DFT results

Formula & Space group & Case & measured & Method & Remark & Result \\
\hline
MgZn5Se2Te4 & P3m1 & - & - & GW (G0W0 from r2SCAN) & - & calculated band gap 2.00 eV \\
rhombohedral Pd2CuAl4 & R-3m, rhombohedral & - & - & SevenNet-0 (machine-learned potential) & - & softest optical mode frequency at q = 0 (negative if unstable) 61.56 cm⁻¹ \\
orthorhombic Zr2MnNi2 & Immm, orthorhombic & - & - & PBEsol+DMFT & - & maximum long-time d-shell magnetic moment in the paramagnetic phase 3.126 μ_B; largest instantaneous d-electron local moment 3.373 μ_B \\
orthorhombic CrAl2 & Pnma, orthorhombic & FM state & - & DFT (LDA) & doubtful: it includes the strain energy of another functional's geometry & formation energy per atom -0.04 eV per atom \\
IF5 & Cmc21 & - & - & GLLB-SC & doubtful & electron effective mass m* 1.63 m_0 \\
tetragonal RuTiTaO6 & P4_2nm, tetragonal & under biaxial strain of -1% in the (001) plane & - & DFT-r2SCAN & - & a 4.676 Å; c 9.005 Å; density ρ 7.184 g/cm3; mean nearest-neighbour distance 1.965 Å; shortest Ta–neighbor distance in the first coordination shell 1.966 Å; maximum first-shell Ta–neighbour separation r_max 2.016 Å \\
cubic ZrPdCuIn & P-43m, cubic & - & - & PET-OMAD-S (machine-learned potential) & - & isotropic aggregate V_S 2.130 km s⁻¹; θ_D^el 278.8 K \\
C10H10I4N2Pt & C2/m & - & - & HSE06+D3(BJ) & - & calculated band gap 1.37 eV \\
Ba7Ga3O2 & Cmmm & - & - & DFT-PBEsol & without LO-TO splitting & highest-frequency Γ mode without LO–TO splitting 264 cm⁻¹ \\
zeta-dimanganese nitride & - & - & - & DFT-HSE06 & doubtful: it relaxed to a cell whose proportions differ from the given one's by over 8% & formation energy per atom -0.10 eV per atom \\
tetragonal carbon diselenide & P4_2/mnm, tetragonal & under an applied pressure of 0.5 GPa & - & DFT (LDA) & - & calculated minimum direct band gap 1.929 eV \\
tetragonal MnNi2Ga & P4/mmm, tetragonal & - & MnNi2Ga (phase not stated): ordered moment = 2.8 μB (for Mn, 100 K, polarised neutron diffraction) & DFT-r2SCAN & doubtful: it relaxed to a cell whose proportions differ from the given one's by over 8% & near-Fermi-level density of states (DOS, window half-width ≈ 0.2 eV) 0.339 states/eV per atom; mean magnitude of the group velocity on the Fermi surface 5.617 10⁵ m/s; spin polarization around the Fermi energy -20.92 %; maximum local spin moment 3.747 μ_B; orbital part of the moment on the most strongly magnetic element 0.011 μ_B \\